{"formula": "low quartz (SiO2)", "case": "substitutional C impurity at the O site adjacent to a substitutional B impurity at the Si site (C_O–B_Si), charge 0, C1 symmetry", "xc": "PBEsol at r2SCAN's lattice", "average distance between the defect B atom and 2 neighboring O atoms [angstrom]": 1.363, "bond length r(C–O) in the defect centre [angstrom]": 1.386}